According to DFT-r2SCAN, the bcc Mo(110) / 1 atomic plane of rock-salt TiN(001) / bcc Mo(110) junction (bottom/middle/top, surface cell ratio 7:5:7, ε_max = 2.6%, in-plane rotation of close-packed rows between adjacent crystals 9° (lower interface), 9° (upper interface)) (remark: an idealized interface; a layer is distorted or partly rebuilt) has a TiN/upper Mo interfacial interlayer spacing of 2.38 Å, a shortest N-Mo distance across the top TiN/Mo interface of 2.08 Å and a shortest Ti-Mo distance across the top TiN/Mo interface of 2.64 Å.

At the transition-state theory on r²SCAN+rVV10 level, the reaction O-H* + HfCp(NMe2)3 → O-Hf(C5H5)(NMe2)2* + HNMe2 (HfCp(NMe2)3 = (cyclopentadienyl)tris(dimethylamido)hafnium) at a full inhibitor layer of acetylacetone (enol) (bound by Hacac + OH* → C5H7O2* + H2O; 3.3 per nm²) on amorphous HfO2 film surface with an areal OH density of 6.7/nm² (1.19 nm² supercell, gas pressure 10 Pa) (remark: not checked against measurements; a higher saddle may lie on the way; a surface atom is drawn up, over an unknown barrier; an unconfirmed saddle; one patch of a glass that a learned potential made; with estimated vibrations) shows a log10(net TOF / s⁻¹) at 150 °C, without competing reactions of -27.4, a log10(net TOF / s⁻¹) at 250 °C, without competing reactions of -23.5 and a log10(net TOF / s⁻¹) at 350 °C, without competing reactions of -20.9.

According to r²SCAN with HSE06 band edges, a Cu interstitial defect (Cu_i) in α-AlF3 (space group R-3c) (atoms exchanged with reservoirs of the pure elements) (remark: a lower state may be missing; not checked against measurements) has a defect formation energy E^f for a mid-gap Fermi level of 2.27 eV and an equilibrium charge state for a mid-gap Fermi level of 1 e.

According to ωB97M-V//ωB97X-D3(BJ), the gas-phase dissociation RuH2(PF3)4⁺ → RuH(PF3)4⁺ + H (remark: not checked against measurements) has a 0 K dissociation energy of 1.47 eV.

At the B3LYP-D4/C-PCM level, the etch reaction in which HBr in water breaks the Zn-O bond of Zn(OH)(H2O)2-OZn(OH)(H2O)2 (a cluster mimicking IGZO, ITO or another oxide of In, Ga, Zn or Sn) (pathway with the new ligand coordinating to the metal first, 3 additional explicit waters, preformed etchant complex at 1 mol/L) (remark: this method missed its lab check; the metal has fewer neighbors than in many solids, so may react far more easily than its film; the metal may hold too few waters; ωB97M-V's barriers on metals are below measured ones; forms with a further bridge, which can be much lower, were left out) shows a free-energy increase ΔG at 25 °C between the two states identified by ωB97M-V as setting the barrier of 40.4 kJ mol⁻¹.

According to DFT-HSE06, Pd on a lattice site (Pd_Si) in Si (charge +1, spin 1/2, about C3v symmetry, nucleus: Si with 4 Si at 2.34 to 2.37 Å, 6.1 Å from the atom with the most spin, mean of 3 alike) (remark: the isotropic part lacks core polarization) has an isotropic ²⁹Si hyperfine parameter A_iso of -17.4 MHz and an A_dip(²⁹Si) (A∥ = A_iso + 2A_dip) of -4.34 MHz.

According to dielectric-dependent range-separated hybrid r²SCAN, Bi on Mo's site in free-standing monolayer 2H-MoS2 (remark: a charge is only barely stable; such values missed their lab check) has an ε(−/2−) − Ev of 2.73 eV, an Ec − ε(−/2−) of 0.02 eV and a (-1/-2) transition level referenced to vacuum of -3.93 eV.

According to ωB97X-D3(BJ), gaseous Ni(SiH2Cl)Cl(CO)3 (remark: a species has a lower, rearranged form) has a dipole moment μ of 3.65 D.

At the HSE06 ΔSCF on r²SCAN+rVV10 geometries level, an O atom (in C3H9AlNO; bonded to C and Al; accepting 2 H bonds from N) of the adsorbed product of the step N-AlMe(OiPr)* + NH3 → N-Al(NH2)(OiPr)* + CH4 (earlier: AlMe2(OiPr) monomer binds at N-H and loses Me as CH4) on β-Si3N4(0001) slab terminated by 6.0 NH2 and 6.0 NH per square nanometer of surface (coverage 0.67 × 10¹⁴ cm⁻²) (remark: not checked against measurements; the product may have lower forms) shows an O 1s binding energy shift relative to O bonded to C and Al in gas-phase AlMe2(OiPr) of -1.96 eV.

According to PBE0-D3(BJ)/SMD//B3LYP-D4, H3PO4-assisted aqueous Si–N bond hydrolysis at Si(OH)2-NH in the cyclic silicon nitride cluster model Si(OH)2NH(SiH2NH)3 (microsolvated by 3 extra waters, 1 mol/L etchant, associative route) (remark: this method missed its lab check; the change with temperature is unreliable; ωB97M-V's Si-N barriers are far below those from measured etch rates) has a lg(k/s⁻¹) per bond from Eyring theory at 80 °C and c(etchant) = 1 mol/L of 3.7 and a lg(k/s⁻¹) per bond from Eyring theory at 160 °C and c(etchant) = 1 mol/L of 3.2.

According to r²SCAN+rVV10, hexafluoroacetylacetone (enol) adsorbed on bare anatase TiO2(101) (0.86 intact molecules per nm²) (remark: at best metastable, as a reacted form is lower in r2SCAN+rVV10) has a Bader net charge on the adsorbed molecule or its fragments of -0.12 e and a vacuum energy level shift on adsorption of 0.07 eV.

At the transition-state theory on HSE06-D3(BJ)//r²SCAN+rVV10 level, the reaction SiF4(g) → SiF3* + F* (dissociative adsorption; SiF3 goes to the C atom and F to the Si atom) at two bonded surface atoms (bare Si and bare C) on 4H-SiC(11-20) with H on all other sites (surface supercell of 1.07 nm²) (remark: r2SCAN+rVV10 missed its lab check on barriers) shows a base-10 logarithm of the per-site rate (s⁻¹, per free site) of barrier crossing from the gas at 1 Torr and 1100 °C of 2.7, a base-10 logarithm of the per-site rate (s⁻¹, per free site) of barrier crossing from the gas at 1 Torr and 1350 °C of 2.7, a base-10 logarithm of the per-site rate (s⁻¹, per free site) of barrier crossing from the gas at 1 Torr and 1600 °C of 2.7 and a log10 of the rate coefficient in s⁻¹ for crossing the barrier out of the adsorbed state at 1100 °C of 11.0.

At the DFT-PBEsol level, the fcc Cu(111) / 7 atomic planes of Ta-terminated rock-salt TaN(111) / 4 atomic planes of hcp Ru(0001) / fcc Cu(111) junction (listed from the bottom up, matched at 13:9:12:13 surface cells, strained by up to 1.6%, each crystal's close-packed rows turned from the last one's by 14° then 30° then 16°, the two leads aligned) (remark: the same calculation in r2SCAN missed its lab check; an idealized interface; a lower structure may exist) shows an adhesion energy Wad between the bottom Cu and the TaN film of 4.25 J m⁻², a work of adhesion (between the TaN and the Ru) of 6.08 J/m² and an adhesion energy between the ruthenium layer and the upper copper of 3.54 J m⁻².

According to optB88-vdW//rev-vdW-DF2, CH3NHCHCH2 adsorbed on Ru(0001) (remark: the same calculation in rev-vdW-DF2 missed its lab check on binding energies) has a G_ads (harmonic), 10 Pa, 200 °C of -0.58 eV, a G_ads (harmonic), 10 Pa, 300 °C of -0.28 eV and a G_ads (harmonic), 10 Pa, 400 °C of 0.01 eV.

According to ωB97M-V//ωB97X-D3(BJ), the gas-phase formation of CrH(O)2Cl and SiH3SiH2Cl from CrO2Cl2 and Si2H6 via ligand exchange (remark: not checked against measurements) has an enthalpy of activation at 298 K (singlet pathway, from separated reactants) of 97.7 kJ mol⁻¹.

According to DFT-PBEsol, an individual Rh atom on an uncovered TiC(100) substrate (unreacted on the surface) (remark: the same calculation in r2SCAN+rVV10 missed its lab check) has an E_bind vs. free atom (> 0 if bound) of 5.07 eV.